DFT results

water attack facilitated by H3PO4(aq) on the SiN_x model cluster Si(NH2)3-N(SiH3)2 with rupture of the Si–N bond, plus 3 explicit H2O, etchant conc. 1 M, proceeding associatively on a path other than the lowest found | r²SCAN-D4/SMD//B3LYP-D4 (remark: this method missed its lab check; ωB97M-V's Si-N barriers are far below those from measured etch rates) | Gibbs free energy barrier at 25 °C (largest rise from the reactants or any preceding minimum) 60.4 kJ mol⁻¹